Computed values

r²SCAN run on Ta2MoOs (space group Fm-3m) finished: volume = 16 Å³/atom
r²SCAN+rVV10 run on Mg2SnSe2I2 (space group R-3m) finished: volume = 28 Å³/atom
r²SCAN run on Ba2S (space group P-3m1) finished: volume = 46 Å³/atom
r²SCAN run on CaNi5 (space group Cmcm) finished: volume = 14 Å³/atom